formula; system; theory; length of the newly formed Cl-In bond in the product [Å]
F-terminated bixbyite In₂O₃(111) (3.4 F nm⁻²); ligand transfer F* + AlCl3 → Cl* + AlFCl2, which hands Cl to a top In atom (originally bonded to 3 O and 3 F), 1.78 nm^2 surface supercell; r2SCAN+rVV10; 2.62